formula & space group & case & functional & calculated E$_{gap}$ [eV] \\
\hline
Ba2Pt3 & Cmce & (110) surface, 7.3 Å film & DFT-r2SCAN & 0.00 \\
ScPo (11-20) & #194 & 6.0 Å film & DFT-HSE06 & 0.00 \\
TiAl$_6$ & #12 & - & DFT-HSE06 & 0.00 \\
Mg$_2$CaZnO$_4$ & #25 & - & DD-RSH-CAM & 5.73 \\